Computed values

According to rev-vdW-DF2, the elementary step SiH2F* + * → SiHF* + H* on Mo3Si(110) with Si termination has a length of the breaking Si-H bond in the transition state of 2.29 Å, a ν‡ (magnitude of the imaginary frequency, fixed slab) of 464 cm-1, a net Bader charge of the adsorbate at the transition state of -0.42 e and a ZPE correction to the forward barrier of -0.08 eV.
According to r²SCAN + T-matrix and Boltzmann transport, a Ca dopant on a Si site in β-Si3N4 (1E20 defects/cc, defect charge -2, free-carrier scattering off) (remark: this method missed its lab check on dopants that give free carriers; the defect's scattering is probably a little low; this method makes the pure crystal's conductivity far too high) has a mean phonon-defect scattering rate τ⁻¹ at a frequency of 2 THz of 12 ns⁻¹, a mean phonon-defect scattering rate τ⁻¹ at a frequency of 3 THz of 300 ns⁻¹, a mean phonon-defect scattering rate τ⁻¹ at a frequency of 4 THz of 200 ns⁻¹, a mean phonon-defect scattering rate τ⁻¹ at a frequency of 6 THz of 260 ns⁻¹, a mean phonon-defect scattering rate τ⁻¹ at a frequency of 8 THz of 210 ns⁻¹ and a mean phonon-defect scattering rate τ⁻¹ at a frequency of 12 THz of 170 ns⁻¹.
At the ωB97M-V/C-PCM//B3LYP-D4 level, the CH3C(O)OOH + Ge(GeH3)3(SiH2OH) reaction yielding CH3COOH + Ge(GeH3)3(OSiH2OH) in water (in pure water, 1 M undissociated molecules, continuum solvation only) (remark: checked against only a few measurements) shows a free energy of reaction ΔGr (T = 25 °C) of -438.1 kJ/mol.
At the r²SCAN+rVV10//rev-vdW-DF2 level, the reaction Cu(hfac)(vtms)(g) + 3 Al(CH3)3(g) → CuAl2(s) + Al(hfac)(CH3)2(g) + vtms(g) + 7/8 CH3CCH(g) + 35/8 CH4(g) (hfac: hexafluoroacetylacetonate, vtms: vinyltrimethylsilane, SiC5H12) (remark: this method missed its lab check, putting depositions too far uphill) shows a reaction energy (electronic) of -2.96 eV, a free energy of reaction, ΔGr, at 200 °C and a partial pressure of 1 bar for each gas of -4.34 eV, a free energy of reaction, ΔGr, at 300 °C and a partial pressure of 1 bar for each gas of -4.62 eV and a free energy of reaction, ΔGr, at 400 °C and a partial pressure of 1 bar for each gas of -4.90 eV.
At the optB88-vdW//rev-vdW-DF2 level, the dissociation of adsorbed CH3O into adsorbed CH3 and O on Mo(111) (remark: the same calculation in rev-vdW-DF2 missed its lab check) shows an activation barrier relative to the adsorbed reactant of 1.27 eV.
According to optB88-vdW//r²SCAN+rVV10, the reaction O-H* + HfCp(OMe)3 → O-Hf(OMe)3* + CpH (HfCp(OMe)3 = (cyclopentadienyl)trimethoxohafnium) on a-HfO2 (6.7 OH/nm²) (A = 1.19 nm² per cell) (remark: not checked against measurements; one patch of a glass that a learned potential made) has a ΔE, separated reactants → adsorbed products of -2.14 eV, a reaction energy from the separated reactants to the separated products of -1.67 eV, an overall energy change from isolated reactants to isolated products (with annealing of the surface) of -1.79 eV and a desorption energy of the gaseous by-product of 0.47 eV.
At the DFT-PBEsol level, a Ti interstitial in orthorhombic Si2N2O [No. 36] (in the most stable geometry along its diffusion pathway) (remark: a rival form or path lies close; the supercell may bias an open shell's anisotropy; not checked against measurements) shows a lowest eigenvalue of the elastic dipole tensor in charge state +2, with the Fermi level at the VBM (positive for lattice expansion) of -12.2 eV, an intermediate principal value of the elastic dipole tensor (positive = expansive) for charge state +2, Fermi level at the VBM of -6.9 eV and a highest principal component of the elastic dipole tensor, P_max (charge state +2, Fermi level at the valence band maximum, positive for expansion of the host) of -2.4 eV.
According to LAK on r²SCAN geometries, a Zn atom (bonded to 4 O; to 5 O without the defect; 2.54 Å from the defect) at an O vacancy (charge +2; the missing O was bonded to 4 Zn; nearest metals Zn at 1.9 Å, Zn at 2.0 Å, Zn at 2.1 Å, Zn at 2.5 Å and Zn at 2.9 Å) in amorphous indium-zinc oxide (1:5 In:Zn) (remark: such values missed their lab check; a learned potential made the glass) has a C_Q(⁶⁷Zn) of -18.8 MHz.
According to B2GP-PLYP-D3(BJ)//ωB97X-D3(BJ), the gas-phase dissociative ionization e⁻ + GaCl2(OSiMe3) → GaCl(OSiMe3)⁺ (rearranged) + Cl + 2 e⁻ (remark: not checked against measurements) has a thermochemical onset at 0 K of 10.21 eV.
At the r²SCAN+rVV10 level, AlN (wurtzite), Li content 16.7% and P content 16.7% of cation sites (unstressed, disorder represented by a single Al32Li8P8N48 quasirandom cell) shows a mass density ρ of 3.124 g/cm3, an effective polar phonon frequency normal to the c axis of 527 cm-1 and an effective IR-active phonon frequency for E ∥ c of 520 cm-1.
At the rev-vdW-DF2 on r²SCAN+rVV10 geometries level, one Y atom on a free-standing octahedral (1T) PtSe2 monolayer missing one Se atom from its upper face (remark: not checked against measurements; from below, a trap on the path costs more to leave; leaving the opening costs more) shows a penetration barrier from above, relative to the landing site of 1.65 eV and an out-of-plane diffusion barrier across the sheet from the bottom side, from the landing site of 0.34 eV.
At the transition-state theory on optB88-vdW//r²SCAN+rVV10 level, the reaction RuO4 → RuO3* + O* at a full inhibitor layer of ethanethiol (bound by EtSH → C2H5S* + ½ H2; 6.3 per nm²), less one molecule per cell, on bare Ru(0001) (1.57 nm² cell, gas at 10 Pa) (remark: not checked against measurements; an unconfirmed saddle; the inhibitors move aside, over an unknown barrier; with estimated vibrations) shows a log10(k_−1/s⁻¹) for the reverse step at 250 °C of 3.6 and a log10 of the probability of reaction per gas-surface collision at 250 °C of 0.0.